DFT results

TiNiSi4 [R-3m], neutral Ni vacancy, 24-atom cell
functional: SCAN
electronic DOS in a window of about ±0.4 eV centered on the Fermi energy: 0.363 states/eV per atom

WMoTe4 [No. 187], neutral native Te interstitial (Te_i), -1.5% biaxial (0001) strain, 24-atom supercell, elemental reference states
functional: optB88-vdW
remark: doubtful: it includes the strain energy of another functional's geometry
formation energy: 5.42 eV

HfTiNbN3 (010) [No. 44], 8.7 Å thick layer
functional: GGA-PBE
remark: doubtful: it includes the strain energy of another functional's geometry
specific surface energy: 1.41 J/m^2

germanium monosulfide, atomically thin sheet
functional: HSE03
electron affinity (EA): 3.14 eV

orthorhombic LaScO3 [Pnma], (100) surface, 11.5 Å film
functional: GGA-PBE
remark: doubtful: it includes the strain energy of another functional's geometry
specific surface energy: 1.10 J/m^2

NiAs-type manganese antimonide (10-10), 10.6 Å thick layer
functional: GGA-PBE
workfunction: 4.56 eV

antifluorite K2Se [Fm-3m]
functional: PBE+D3
calculated band-gap energy: 2.37 eV

Hf2TiS6 [No. 12], atomically thin sheet, 1L nanosheet
functional: GLLB-SC
calculated band-gap energy: 1.43 eV

orthorhombic TiNiSi [No. 62]
functional: LDA
electronic DOS in a window of about ±0.4 eV centered on the Fermi energy: 0.562 states/eV per atom

MoCrC2 [No. 194], vanadium on the Mo site, 1 out of 8
functional: GGA-PBEsol
lattice parameter a: 2.788 Å
c: 10.84 Å
⟨d⟩ from the doped site to its 6 NNs: 2.144 Å
ΔV/V (per-atom volumes): -0.856 %

PtCu5 (010) [No. 65], 21.5 Å thick layer
functional: r²SCAN
workfunction: 4.52 eV

alpha-lead(II) oxide
functional: SevenNet-l3i5 (machine-learned potential)
remark: doubtful: it includes the strain energy of another functional's geometry
formation enthalpy: -1.12 eV atom⁻¹
observed: formation enthalpy -217.3 kJ/mol (litharge, 298 K)

In2AlAs3 (100) [No. 119], 8.5 Å thick layer
functional: HSE06@PBE
calculated lowest direct bandgap: 1.565 eV

CoNiSi4 [No. 123], Ru on the Co site (RuCo), 1 out of 4
functional: MACE-MPA-0 (machine-learned potential)
substitution energy: 0.65 eV

Ti3C2F [No. 115]
functional: PET-MAD-S 1.6 (machine-learned potential)
elastic constant C44: 10.75 GPa

InGa2Sb2Bi (11-20) [No. 156], 4.5 Å thick layer
functional: GGA-PBEsol
VBM depth below vacuum: 4.69 eV

Ge2Si [F222], neutral Si-on-Ge antisite (next to 2 Ge and 2 Si), under -1% of biaxial strain in the (110) plane ({100} on the underlying cubic axes), 30-atom cell
functional: HSE03
calculated largest energy gap near the Fermi level: 0.792 eV
calculated ε(lowest unoccupied) − ε(highest occupied): 0.792 eV

anti-rutile dititanium nitride (001), 4.6 Å thick layer
functional: GGA-PBE
electronic DOS in a window of about ±0.2 eV centered on the Fermi energy: 1.073 states/eV per atom

TaMoN2 [P3m1], (11-20) surface, 4.6 Å film
functional: GGA-PBE
electronic DOS in a window of about ±0.2 eV centered on the Fermi energy: 0.395 states/eV per atom

ZB indium arsenide, Ge on the As site (GeAs), 1 out of 16
functional: B3LYP
remark: doubtful
total spin moment per cell: 3 μB

LiMgAs [P4/nmm], (100) surface, 5.9 Å film
functional: PBE+D3(BJ)
remark: doubtful: it includes the strain energy of another functional's geometry
specific surface energy: 1.23 J/m^2

SnSiGe2 [No. 1], neutral Si vacancy (VSi) (site 3 of 3), 24-atom supercell, referenced to the pure elements
functional: LDA
remark: doubtful
formation energy: 1.12 eV

Pb4SnSe5 (100) [No. 139], 6.6 Å thick layer
functional: r²SCAN
workfunction: 3.98 eV

GaAl3B2As6 [No. 8]
functional: PET-OMat-S (machine-learned potential)
bulk modulus: 79 GPa

carbon (110) [No. 227], H-passivated thin film, t = 10.1 Å
functional: PBE+D3(BJ)
remark: doubtful
calculated lowest direct bandgap: 3.782 eV
observed: bulk C (diamond, Fd-3m): smallest direct gap 7.35 eV

Al3Ag, (111) film, about 9 Å thick, with Ga for the outermost Ag
functional: GGA-PBE
remark: doubtful
electronic DOS in a window of about ±0.2 eV centered on the Fermi energy: 0.497 states/eV per atom

Ga4P3As [No. 38]
functional: GGA-PBEsol
lattice parameter a: 3.887 Å
b-axis length: 7.774 Å
c: 10.99 Å
density ρ: 4.468 g/cm^3
mean nearest-neighbour (NN) spacing: 2.367 Å
average nearest-neighbor distance around Ga (CN = 4): 2.380 Å

tantalum pentoxide [No. 65], neutral O vacancy (VO) (site 3 of 3), 28-atom cell, Ta-rich growth conditions
functional: vdW-DF-C09
formation energy: 2.51 eV

HfSnSe4 [No. 12], atomically thin sheet, 2-layer
functional: GGA-PBE
workfunction: 5.93 eV

FePtSi2 [P21], (001) surface, 4.7 Å film
functional: GGA-PBE
remark: doubtful
specific surface energy: 0.98 J/m^2

RuGe [Pm-3m], (110) surface, 8.6 Å film
functional: r²SCAN
remark: doubtful: it includes the strain energy of another functional's geometry
specific surface energy: 1.43 J/m^2

VCoSi [Pnma], (010) surface, 7.1 Å film
functional: GGA-PBE
electronic DOS in a window of about ±0.2 eV centered on the Fermi energy: 1.333 states/eV per atom